{"formula": "Hg5SeS4", "sg": "P3m1", "xc": "r²SCAN+rVV10", "stiffness coefficient c11 [GPa]": 77.6, "stiffness coefficient c12 [GPa]": 53.5, "stiffness coefficient c13 [GPa]": 45.5, "stiffness coefficient c33 [GPa]": 89.9, "stiffness coefficient c44 [GPa]": 10.4, "stiffness coefficient c14 [GPa]": -0.6}